First-principles data

M-YNbO4 by DFT (r2SCAN) => square root of the a-axis mean-square displacement of Y at 298 K 0.067 Å, root-mean-square displacement of yttrium atoms along b at 298 K 0.065 Å, rms displacement of Y along c at 298 K 0.068 Å, square root of the a-axis mean-square displacement of Nb at 298 K 0.063 Å, root-mean-square displacement of niobium atoms along b at 298 K 0.069 Å, rms displacement of Nb along c at 298 K 0.059 Å
Sr2Zn2As3 (C2/m), holes by r²SCAN+SOC (remark: The undoped crystal's own electrons and holes change the coefficient by 10 μV/K or more up to 10¹⁹ per cm³ at 600 K and up to 10¹⁹ at 900 K, and the second set's often at heavier doping and lower temperature too. Those values hang on the gap, and on giving electrons and holes the same relaxation time. r2SCAN usually makes a gap too narrow. HSE06 gives these bands a gap of 0.65 eV) => thermopower at 600 K for a doping level of 1e+18 cm⁻³ 69 μV/K, thermopower at 600 K for a doping level of 1e+19 cm⁻³ 311 μV/K, thermopower at 600 K for a doping level of 1e+20 cm⁻³ 159 μV/K, thermopower at 600 K for a doping level of 1e+21 cm⁻³ 15 μV/K